First-principles data

monoclinic zirconium(IV) oxide, Se(O) center, charge -1, spin 1/2, on the O site with 3 Zr at a mean 2.09 Å, about C1 symmetry, nucleus: Zr with 7 O at 2.06 to 2.29 Å, 3.13 Å from the atom with the most spin by r2SCAN on HSE06 geometries (remark: hardly checked against measurements for such a metal; the orbital term is left out, and may be large; the isotropic part lacks core polarization; in a test radical the isotropic part was over 25% off the all-electron value) -> axial ⁹¹Zr hyperfine coupling b (A∥ = a + 2b) -6.12 MHz
HfZrO4 (hafnium zirconate) (Pc), nearest-neighbor Al(Hf)–Y(Zr) pair, polar orthorhombic phase, Hf and Zr in alternate (001) planes, charge -1, spin 1/2, about C1 symmetry, nucleus: Zr with 7 O at 2.00 to 2.31 Å, 3.2 Å from the atom with the most spin by hybrid DFT (HSE06) (remark: this charge is never the stable one; the isotropic part lacks core polarization) -> axial ⁹¹Zr hyperfine coupling b (A∥ = a + 2b) -0.08 MHz